Calculated properties

Formula  Space group  Case  Theory  Lowest static frequency in the superlattice at 300 K by SCPH in a learned potential [cm⁻¹]  Static frequency of the softest mode that doubles the cell at 300 K by SCPH in a learned potential [cm⁻¹]  Anharmonicity σ, with zero-point motion, at 300 K by SCPH in a learned potential  Vibrational free energy at 300 K by SCPH in a learned potential [meV per atom]  Anharmonicity σ, without zero-point motion, at 300 K by SCPH in a learned potential
Sr16PdSn7O32  P2/m  temperature: 300  PET-OMAD, anharmonic (SCPH), on a structure that the potential relaxed and DFT didn't  9  45  0.23  13.3  0.23